Computed values

[r²SCAN+rVV10] calcium scandium indium sulfide (Ca3Sc8In3S16) in R-3m: heat of formation = -1.98 eV/atom